DFT results

Crystal & Symmetry & Case & Functional & Remark & Result \\
\hline
Ti3Cu3O & Fd-3m & Ag substituting for Cu (6-fold site), 1 in 12 & rev-vdW-DF2+U & - & density of states within about 0.4 eV of the Fermi energy 0.808 states/eV per atom \\
FeCo4 & R-3m & (0001) surface, 12.0 Å film & MEAM (force field) & - & E$_{surf}$ 2.06 J/m² \\
AlMn$_3$Cr$_2$ & P4/mmm & (110) slab, d$_{slab}$ = 5.9 Å & GGA-PBEsol & doubtful & magnetic moment per atom 0.42 μ_B/atom \\
La$_5$NO$_2$Se$_2$S$_2$ & C2/m & - & HSE & - & calculated E$_{gap}$ 2.28 eV \\
WNb$_2$TiC$_2$ & Pm & neutral vacant carbon site (Va$_\text{C}$) (next to 2 Nb, 1 Ti and 3 W), 24-atom cell, μ$_i$ = μ$_i$(pure element) & rev-vdW-DF2 & doubtful: it includes the strain energy of another functional's geometry & E$_{form}$ 2.60 eV \\
NbTaC$_2$ & R$\bar{3}$m & neutral vacant carbon site (Va$_\text{C}$) (next to 6 Nb), 32-atom cell, μ$_i$ = μ$_i$(pure element) & r²SCAN & - & E$_{form}$ 0.47 eV \\
WSc$_2$Ba$_3$O$_9$ & P$\bar{3}$m1 & - & HSE & - & calculated widest DOS gap near the Fermi level E$_F$ 3.867 eV; calculated occupied-unoccupied gap 3.867 eV \\
In$_7$P$_2$As$_2$Sb$_3$ & P1 & selenium-for-antimony substitution (Se$_\text{Sb}$) (site 1 of 3), substitution level 1/6 & GGA-PBEsol & - & lattice parameter a 4.395 Å; b 9.774 Å; lattice constant c 10.75 Å; mean distance between the dopant and its 4 nearest neighbours 2.758 Å; per-atom volume change ΔV/V$_0$ -0.331 % \\
Ni$_2$La$_2$GeAs & P$\bar{6}$m2 & silicon-for-germanium substitution (Si$_\text{Ge}$), substitution level 1/4 & r2SCAN+rVV10 & - & density of states within about 0.4 eV of the Fermi energy 0.656 states/eV per atom \\
TaTe$_2$Br$_2$ & C2/m & - & GGA-PBEsol & - & enthalpy of formation -0.60 eV/atom \\
NaH$_3$PNO$_3$ & P6$_3$ & - & HISS & - & calculated widest DOS gap near the Fermi level E$_F$ 8.100 eV; calculated occupied-unoccupied gap 8.100 eV \\
Mo$_4$W$_3$Ta$_2$ & P$\bar{3}$m1 & (11$\bar{2}$0) slab, d$_{slab}$ = 4.5 Å & r²SCAN & - & E$_{surf}$ 3.10 J/m² \\
Sc6Ga2N & Fm-3m & (111) surface, 10.0 Å film & SOGGA & - & density of states within about 0.2 eV of the Fermi energy 1.137 states/eV per atom \\
TiTaW4 & Cmmm & (100) surface, 8.9 Å film & TM & doubtful & density of states within about 0.2 eV of the Fermi energy 0.797 states/eV per atom \\
PdLaP & P6$_3$/mmc & barium-for-lanthanum substitution (Ba$_\text{La}$), substitution level 1/8 & LAK & doubtful & density of states within about 0.4 eV of the Fermi energy 0.167 states/eV per atom \\
Zn$_6$Pt$_3$Ba$_2$ & P$\bar{6}$2m & (10$\bar{1}$0) slab, d$_{slab}$ = 20.3 Å & GGA-PBEsol & - & work function 2.98 eV \\
Mg$_2$C$_3$ & C2/m & gold-for-magnesium substitution (Au$_\text{Mg}$), substitution level 1/16 & HSE & doubtful: it includes the strain energy of another functional's geometry & substitution energy E$_{sub}$ 3.57 eV \\
Zr$_3$Hf$_5$N$_4$ & Cm & - & PET-OMAD-S (machine-learned potential) & - & polycrystalline transverse sound velocity 2.753 km s⁻¹; θ$_D$ from elastic constants 367.0 K \\
Pd$_3$Co$_4$FeB$_8$ & P1 & - & GGA-PBEsol & - & mass density 8.471 g/cc; average distance from each atom to its closest neighbor 1.954 Å; lattice parameter a 4.002 Å; b 5.548 Å; lattice constant c 6.158 Å; mean interatomic distance between palladium and its 7 nearest neighbouring atoms 2.249 Å \\
W$_3$Ta$_4$ & Cm & (010) slab, d$_{slab}$ = 8.0 Å & r2SCAN+SOC & - & density of states within about 0.2 eV of the Fermi energy 0.797 states/eV per atom \\
CoAg2Cu3 & P-3m1 & (10-10) surface, 6.9 Å film & r²SCAN & - & work function 4.38 eV \\
Hg2Zn3S4Se & Cm & (010) surface, 3.9 Å film & vdW-DF-cx & doubtful: it includes the strain energy of another functional's geometry & E$_{surf}$ 0.52 J/m² \\
α-As$_2$Te$_3$ & C2/m & vanadium-for-tellurium substitution (site 3 of 3), substitution level 1/18 & RS-DDH & doubtful: the k-mesh, or the interpolation on it, may be too coarse & total spin moment m$_s$ of the cell 1 μ_B \\
In$_2$Ag$_3$Au$_2$ & C2/m & (100) slab, d$_{slab}$ = 9.6 Å & GGA-PBEsol & - & E$_{surf}$ 0.89 J/m² \\